First-principles data

monoclinic WMo2STe3Se2 [Cm]; rev-vdW-DF2; E_f: -0.42 eV/atom
SrCa2Ga2As4 [C2/m]; DFT-r2SCAN; E_f: -0.98 eV/atom
monoclinic ordered Al0.25In0.75Te2 [Cm]; DFT (LDA) (remark: doubtful: it includes the strain energy of another functional's geometry); E_f: -0.19 eV/atom
tetragonal Rb2TiCl4Br2 [I4/mmm]; PET-OMat-S+D3(BJ) (machine-learned potential); E_f: -1.99 eV/atom
Pt3Sn2Pb [R32]; MACE-MPA-0 (machine-learned potential); E_f: -0.48 eV/atom
orthorhombic NaNO2 [Imm2]; DFT (LDA); E_f: -1.23 eV/atom; vs experiment: formation enthalpy = -358.65 kJ/mol (298 K)
NbPt [Pmma]; DFT (LDA); E_f: -0.68 eV/atom
tetragonal NbRuPt2 [P4/mmm]; DFT-HSE06; E_f: -0.67 eV/atom
rhombohedral MgVN2 [R-3m]; RPA@r2SCAN; E_f: -1.02 eV/atom
SrAgIn2Ge [I4mm]; rev-vdW-DF2; E_f: -0.37 eV/atom
trigonal CsK2I3 [P-3m1]; vdW-DF2; E_f: -1.83 eV/atom
monoclinic C2HgN2S2 [P2_1/c]; rVV10; E_f: 0.21 eV/atom; vs experiment: C2HgN2S2 (thiocyanate, C2/m): formation enthalpy = 48 kcal/mol, or 0.297 eV/atom (single crystal)
hexagonal KCdP [P6_3/mmc]; GAM; E_f: -0.15 eV/atom
tetragonal ordered MgGe0.5Sn0.5 [I4/mmm]; r2SCAN+D3(BJ); E_f: -0.07 eV/atom
tetragonal CaNiGeSi2 [I4mm]; MS2; E_f: -0.35 eV/atom
Ga2AlPAs2 [P3m1]; DFT-PBEsol; E_f: -0.39 eV/atom
rhombohedral MgZn4SeTe4 [R3m]; PET-OMat-S (machine-learned potential); E_f: -0.58 eV/atom
Y3Ir2Zn [P4/mmm]; r2SCAN+D3(BJ)-ATM; E_f: -0.75 eV/atom
orthorhombic ZrTi2Si6 [C222]; MS1; E_f: -0.37 eV/atom
monoclinic Ba2Ag3In [Cm]; PET-OMat-S (machine-learned potential); E_f: -0.31 eV/atom
KBC [P-6m2]; RPA@r2SCAN (remark: doubtful: it includes the strain energy of another functional's geometry); E_f: 0.14 eV/atom
tetragonal Mg2Zr2Ga [I4/mmm]; DFT-PBEsol; E_f: -0.25 eV/atom
rhombohedral Mo3PtSe8 [R-3]; DFT-PBEsol; E_f: -0.25 eV/atom
cubic Mg6SnS8 [Fm-3m]; SCAN (remark: doubtful: it includes the strain energy of another functional's geometry); E_f: -1.45 eV/atom
trigonal HfTi2Ir9 [P-3m1]; vdW-DF-C09; E_f: -0.77 eV/atom
trigonal ScAuSe2 [P-3m1]; vdW-DF3-opt2; E_f: -0.93 eV/atom
monoclinic ordered SiSe0.5S1.5 [P2_1]; MACE-MPA-0+D3(BJ) (machine-learned potential); E_f: -0.67 eV/atom
CoIn4 [Pm-3m]; rev-vdW-DF2; E_f: 0.06 eV/atom
hexagonal Rb3P [P6/mmm]; PET-OMat-S (machine-learned potential); E_f: -0.11 eV/atom
monoclinic Ag3NbS2TeSe [Cm]; DFT-r2SCAN; E_f: -0.50 eV/atom
trigonal CrTi2SiC4 [P3m1]; r2SCAN+rVV10; E_f: -0.12 eV/atom
tetragonal Zn3BN3 [P4/mmm]; DFT-HSE06; E_f: -0.04 eV/atom